{"compound": "wurtzite InAs", "space_group": "No. 186", "system": "(10-10) facet, slab thickness = 7.4 Å", "method": "HSE06+D3(BJ)", "ionization potential [eV]": 5.28, "expt.": "InAs (F-43m): ionisation energy = 5.3 eV (photoemission threshold)"}
{"compound": "SiO2", "space_group": "No. 33", "system": "(010) facet, slab thickness = 10.7 Å", "method": "PW91", "ionization potential [eV]": 8.11, "expt.": "SiO2 (amorphous): ionisation energy = 9.4 eV"}
{"compound": "In2Ga2AlP5", "space_group": "R3m", "system": "(11-20) surface, 7.9 Å film", "method": "revPBE+D3(BJ)", "ionization potential [eV]": 5.36}
{"compound": "SbAs", "space_group": "No. 160", "system": "(11-20) facet, slab thickness = 6.1 Å", "method": "r2SCAN", "ionization potential [eV]": 5.07}
{"compound": "ordered Mg0.5Zn0.5O", "space_group": "No. 166", "system": "(10-10) facet, slab thickness = 3.5 Å", "method": "HSE06@PBE", "ionization potential [eV]": 6.83}
{"compound": "W2MoS6", "system": "two-dimensional (2D) nanosheet", "method": "LDA", "ionization potential [eV]": 5.95}
{"compound": "NiP2", "system": "film, in (001) orientation,, film thickness ~14 Å", "method": "r2SCAN", "ionization potential [eV]": 5.03}
{"compound": "ordered In0.5Ga0.5Se", "space_group": "No. 164", "system": "two-dimensional (2D) nanosheet, 4L", "method": "HSE06@PBE", "ionization potential [eV]": 5.80}
{"compound": "TiSiO4", "space_group": "No. 65", "system": "(100) facet, slab thickness = 15.6 Å", "method": "PBEsol", "ionization potential [eV]": 7.53}
{"compound": "orthorhombic InS", "space_group": "No. 58", "system": "(001) facet, slab thickness = 3.9 Å", "method": "PBEsol", "ionization potential [eV]": 5.57}
{"compound": "rutile GeO2", "space_group": "No. 136", "system": "(001) facet, slab thickness = 8.7 Å", "method": "PBE", "ionization potential [eV]": 6.85}
{"compound": "KO3Br", "space_group": "No. 160", "system": "(11-20) facet, slab thickness = 11.8 Å", "method": "PBEsol+D3", "ionization potential [eV]": 6.42}